Calculated properties

Pb2TlTaO6 (space group Fm-3m) by PBE (remark: doubtful) => harmonic average of the effective mass of holes over crystal directions 0.645 m_0
TaTi3Si4 (space group Pmmm) by PET-OMat-S (machine-learned potential) => average volume per atom 15 Å³/atom
Fe3PtNi8 (space group Pmmm), (100)-plane biaxial strain: -1.5% by PET-OMat-S (machine-learned potential) => average volume per atom 11 Å³/atom
ilmenite ZnSnO3, (0001)-plane biaxial strain: +2% by LDA => harmonic average of the effective mass of holes over crystal directions 3.017 m_0
NbMoGe2Si2 (space group Pm), -0.75% biaxial strain in the (001) plane by r2SCAN => longest Mo–X distance (X = first-shell neighbor) 2.773 Å, perpendicular strain ε⊥ along the (001) normal 0.337 %
Zn3S2Se (space group P3m1), (0001)-plane biaxial strain: -3% by Stillinger-Weber (force field) => strain energy Es 17.65 meV per atom, average in-plane stress (tensile positive) -5.106 GPa
GeSb2S4 (space group I-4m2) by rev-vdW-DF2 => formation energy -0.3 eV/atom
HfMoN2 (space group P-3m1), +2% biaxial strain in the (11-20) plane by PBE (remark: doubtful) => mean carrier speed at the Fermi energy 3.217 10⁵ m/s
Sc3In2N5 (space group C2/m) by MACE-MPA-0 (machine-learned potential) => average volume per atom 12 Å³/atom
Pb3SnTi2O9 (space group P4/mmm) by MACE-MPA-0 (machine-learned potential) => lowest q = 0 optical phonon frequency ν_opt (minus sign if imaginary) -180.5 cm⁻¹
Y2CoGe2O8 (space group P1) by r2SCAN => magnetic moment per atom 0.0 μB/atom
BaSrIrO4 (space group I4mm), (001)-plane biaxial strain: +1.2% by MACE-MPA-0 (machine-learned potential) => average volume per atom 15 Å³/atom